DFT (r2SCAN) gives AlCaSr (Pnma) a strontium electric field gradient (V_zz) of 2.89 ×10²¹ V/m², a η_Q(Sr) of 0.40, an absolute value of the nuclear quadrupole coupling constant of strontium of 21.3 MHz, a highest NQR transition frequency for Sr of 3.51 MHz, a calcium electric field gradient (V_zz) of 1.60 ×10²¹ V/m² and a η_Q(Ca) of 0.45.
DFT (r2SCAN) predicts that Bi2WTi4 (I4/mcm) has a bismuth electric field gradient (V_zz) of 25.6 ×10²¹ V/m², a η_Q(Bi) of 0.69, an absolute value of the nuclear quadrupole coupling constant of bismuth of 261 MHz and a highest NQR transition frequency for Bi of 41.8 MHz.
DFT (r2SCAN) predicts that TaCr3Cu2S8 (Pm) has a tantalum electric field gradient (V_zz) of -9.96 ×10²¹ V/m², a η_Q(Ta) of 0.89, an absolute value of the nuclear quadrupole coupling constant of tantalum of 763 MHz and a highest NQR transition frequency for Ta of 150 MHz.
DFT (r2SCAN) predicts that Ni3CoFe2 (Cmmm) has an iron electric field gradient (V_zz) of 1.33 ×10²¹ V/m², a η_Q(Fe) of 0.19, a cobalt electric field gradient (V_zz) of -1.62 ×10²¹ V/m², a η_Q(Co) of 0.60, an absolute value of the nuclear quadrupole coupling constant of cobalt of 16.4 MHz and a highest NQR transition frequency for Co of 3.39 MHz.
DFT (r2SCAN) gives Sr2CmNbO6 (P21/c) a strontium electric field gradient (V_zz) of -5.02 ×10²¹ V/m², a η_Q(Sr) of 0.12, an absolute value of the nuclear quadrupole coupling constant of strontium of 37.0 MHz, a highest NQR transition frequency for Sr of 6.16 MHz, a niobium electric field gradient (V_zz) of 1.73 ×10²¹ V/m² and a η_Q(Nb) of 0.74.
r2SCAN+U+rVV10 predicts that Cs3MnI5 (I4/mcm) has a manganese electric field gradient (V_zz) of -0.67 ×10²¹ V/m², a η_Q(Mn) of 0.00, an absolute value of the nuclear quadrupole coupling constant of manganese of 5.31 MHz and a highest NQR transition frequency for Mn of 1.59 MHz.
DFT (r2SCAN) predicts that RhFe4V (Cmmm) has a vanadium electric field gradient (V_zz) of 0.47 ×10²¹ V/m², a η_Q(V) of 0.33, an absolute value of the nuclear quadrupole coupling constant of vanadium of 0.593 MHz, a highest NQR transition frequency for V of 0.126 MHz, a rhodium electric field gradient (V_zz) of 1.16 ×10²¹ V/m² and a η_Q(Rh) of 0.99.
DFT (r2SCAN) predicts that ScNiSrSe3 (Cmcm) has a strontium electric field gradient (V_zz) of 2.09 ×10²¹ V/m², a η_Q(Sr) of 0.43, an absolute value of the nuclear quadrupole coupling constant of strontium of 15.4 MHz, a highest NQR transition frequency for Sr of 2.53 MHz, a nickel electric field gradient (V_zz) of 10.0 ×10²¹ V/m² and a η_Q(Ni) of 0.29.
DFT (r2SCAN) gives RuLa2PN (P4/nmm) a nitrogen electric field gradient (V_zz) of -2.93 ×10²¹ V/m², a η_Q(N) of 0.00, an absolute value of the nuclear quadrupole coupling constant of nitrogen of 1.45 MHz and a highest NQR transition frequency for N of 1.09 MHz.
r2SCAN+U gives VNb3Ba4O12 (Im-3m) a barium electric field gradient (V_zz) of -2.01 ×10²¹ V/m², a η_Q(Ba) of 0.00, an absolute value of the nuclear quadrupole coupling constant of barium of 11.5 MHz, a highest NQR transition frequency for Ba of 5.74 MHz, a niobium electric field gradient (V_zz) of -9.61 ×10²¹ V/m² and a η_Q(Nb) of 0.00.
r2SCAN+rVV10 gives C12H34Cl2N2O2 (P-1) an oxygen electric field gradient (V_zz) of -13.6 ×10²¹ V/m², a η_Q(O) of 0.83, an absolute value of the nuclear quadrupole coupling constant of oxygen of 8.45 MHz, a highest NQR transition frequency for O of 2.30 MHz, a nitrogen electric field gradient (V_zz) of -0.35 ×10²¹ V/m² and a η_Q(N) of 0.20.
DFT (r2SCAN) predicts that ZrScSr2O6 (P21/c) has a strontium electric field gradient (V_zz) of -3.74 ×10²¹ V/m², a η_Q(Sr) of 0.55, an absolute value of the nuclear quadrupole coupling constant of strontium of 27.6 MHz, a highest NQR transition frequency for Sr of 4.48 MHz, a scandium electric field gradient (V_zz) of 0.45 ×10²¹ V/m² and a η_Q(Sc) of 0.46.
r2SCAN+rVV10 gives C18H14Cl2CoN2 (P2/c) a nitrogen electric field gradient (V_zz) of -5.49 ×10²¹ V/m², a η_Q(N) of 0.09, an absolute value of the nuclear quadrupole coupling constant of nitrogen of 2.71 MHz, a highest NQR transition frequency for N of 2.09 MHz, a cobalt electric field gradient (V_zz) of 4.42 ×10²¹ V/m² and a η_Q(Co) of 0.99.
DFT (r2SCAN) predicts that ZnHf (Cmcm) has a hafnium electric field gradient (V_zz) of -19.7 ×10²¹ V/m², a η_Q(Hf) of 0.05, an absolute value of the nuclear quadrupole coupling constant of hafnium of 1602 MHz, a highest NQR transition frequency for Hf of 343 MHz, a zinc electric field gradient (V_zz) of 6.73 ×10²¹ V/m² and a η_Q(Zn) of 0.03.
DFT (r2SCAN) predicts that Sr2CuGe2Si (Fmmm) has a copper electric field gradient (V_zz) of 5.09 ×10²¹ V/m², a η_Q(Cu) of 0.24, an absolute value of the nuclear quadrupole coupling constant of copper of 27.1 MHz, a highest NQR transition frequency for Cu of 13.7 MHz, a germanium electric field gradient (V_zz) of 6.07 ×10²¹ V/m² and a η_Q(Ge) of 0.18.
DFT (r2SCAN) predicts that ZrSiAs (Pnma) has a zirconium electric field gradient (V_zz) of 3.53 ×10²¹ V/m², a η_Q(Zr) of 0.87, an absolute value of the nuclear quadrupole coupling constant of zirconium of 15.0 MHz, a highest NQR transition frequency for Zr of 4.06 MHz, a silicon electric field gradient (V_zz) of -6.15 ×10²¹ V/m² and a η_Q(Si) of 0.15.